First-principles data

At the PBEsol on HSE06 geometries level, Mg on Ga's site next to interstitial F in wurtzite GaN in P63mc (charge -1, spin 1/2, about Cs symmetry, nucleus: Ga with 4 N at 1.89 to 1.96 Å, 1.89 Å from the atom with the most spin) shows a ⁶⁹Ga nuclear quadrupole coupling eQV_zz/h of 18.6 MHz and a N↑ − N↓ in the atom's Voronoi cell of 0.002 electrons.